a-InGaO (In:Ga = 2:1), In atom (neighbours O at 2.04, 2.11, 2.16, 2.16 and 2.18 Å; nearest metal Ga at 3.09 Å; 2.27 Å from the defect) at an O vacancy (charge +1; the missing O was bonded to 2 In and 2 Ga; nearest metals In at 1.8 Å, Ga at 2.0 Å, In at 2.3 Å, Ga at 2.8 Å and Ga at 3.4 Å) by LAK on r2SCAN geometries (remark: not checked against measurements; a learned potential made the glass; it may ionize in a larger cell; the isotropic part lacks core polarization; this form is never the stable one in HSE06) -> a_iso(¹¹⁵In) 314 MHz, smallest-magnitude eigenvalue of the In-115 hyperfine matrix 293 MHz, ¹¹⁵In A-tensor principal value (middle by absolute value) 294 MHz, largest-magnitude principal value of the ¹¹⁵In hyperfine tensor 354 MHz
gas-phase dissociative ionization e⁻ + BH3(PMe3) → BH3⁺ + PMe3 + 2 e⁻ by B2GP-PLYP-D3(BJ)//ωB97X-D3(BJ) (remark: not checked against measurements) -> thermochemical reaction threshold ΔE(0 K) 13.46 eV
isolated neutral H–As diatomic system, lowest potential curve found, separated-atom asymptote set to zero by scalar-relativistic PBE0 (remark: not checked against measurements) -> V(r = 1.2 Å) -1.276 eV, V(r = 1.3 Å) -2.225 eV
amorphous oxide with a metal composition of In:Ga:Zn = 3:1:1, In atom (with a share of the trapped electrons; neighbours O at 2.14, 2.17, 2.20 and 2.34 Å; nearest metal Ga at 2.73 Å; 1.45 Å from the defect) at an O vacancy (charge 0; the missing O was bonded to 2 In, 1 Ga and 1 Zn; nearest metals In at 1.4 Å, Ga at 1.7 Å, Zn at 2.5 Å, In at 2.5 Å and In at 3.7 Å) by LAK ΔSCF on r2SCAN geometries (remark: not checked against measurements; a learned potential made the glass) -> XPS chemical shift ΔE_b of the In 3d level relative to its mean in the defect-free film -0.22 eV
ordered Sc₀.₁₂₅Al₀.₈₇₅N [Cm, No. 8], Sn substituting for Al (SnAl), alloy with ordered site occupancy, 2a crystallographic site with 4 adjacent nitrogen atoms, 1.91 Å away on average by r2SCAN with HSE06 band edges (remark: a charge may not be stable; this method missed its lab check) -> lowest charge state that is stable -2 e
aqueous-phase scission of the silicon–oxygen bond in Si(OH)₃-OSiH₃ (a molecular model for SiO₂) by HCl, 3 additional explicit water molecules, 1 M preassociated etchant, associative pathway by DLPNO-CCSD(T)/CBS//B3LYP-D4 plus ωB97M-V/SMD solvation (remark: this method missed its lab check) -> Gibbs free energy of association of the separated reactants into the reactant complex at 25 °C 13.9 kJ/mol, free energy of activation from the separated reactants to the first transition state at 25 °C (Si–Cl bond formation with 2 hydrogen transfers) 85.8 kJ/mol, Gibbs energy at 25 °C of the second transition state, where the silicon–oxygen bond breaks, referenced to infinitely separated reactants 86.9 kJ/mol, Gibbs free energy change from the separated reactants to the product complex at 25 °C 49.6 kJ/mol
gas-phase dissociation InH2(OMe) → InH(OMe) + H by r2SCAN-D4//ωB97X-D3(BJ) (remark: not checked against measurements) -> BDE at 0 K 2.80 eV
rearranged OH-bearing amorphous Ta₂O₅ surface at an adsorbed HF coverage of 3.1 nm⁻², 1.27 nm^2 surface supercell by r2SCAN+rVV10 (remark: from a provisional projection; one patch of a glass that a learned potential made) -> mean H-O ICOHP for added hydrogen bonded to 1 O -9.20 eV, ICOBI_avg (H–O) for added H with 1 H–O bonds 0.76
layered hexagonal (held flat) Al0.75Sc0.25N with Ca on 4.17% of the cation sites and Zr on 4.17% of the cation sites, stress-free, one quasi-random Al32Sc12Zr2Ca2N48 cell by DFT (PBEsol) (remark: not checked against measurements) -> relative energy with respect to the wurtzite phase 62.0 meV per formula unit
reaction Co(CH3C(O)CHC(CH2)O)(acac)2* → Co(acac)2* + CH3C(O)CHC(CH2)O* on Si-terminated CoSi2(111), acac: acetylacetonate by RPBE//rev-vdW-DF2 (remark: no saddle, as the path falls straight to the products; the top lies below the separated reactants or products) -> ΔE_max of the proposed path vs. adsorbed reactant -0.79 eV
clean m-HfO₂(-111), reacted SiCl4 (split into Cl3Si (on Hf and O) and Cl (on Hf)), surface concentration Γ = 0.76 nm⁻² by r2SCAN on r2SCAN+rVV10 geometries (remark: other products may be lower) -> vacuum level (VL) shift due to the adsorbate, referenced to the adsorbate-free surface 0.00 eV
Al–O cleavage reaction Al(OH)₂(H₂O)–OSi(OH)₃ + H₂O₂ in water (aluminum silicate cluster model, O–O bond unbroken), plus 3 explicit H2O, etchant conc. 1 M, route beginning with attachment of the incoming group to the metal by ωB97M-V/C-PCM//B3LYP-D4 (remark: this method missed its lab check; the change with temperature is unreliable; the metal has fewer neighbors than in many solids, so may react far more easily than its film; the metal may hold too few waters; ωB97M-V's barriers on metals are below measured ones; forms with a further bridge, which can be much lower, were left out) -> lg(k/s⁻¹) per bond from Eyring theory at 80 °C and c(etchant) = 1 mol/L 4.0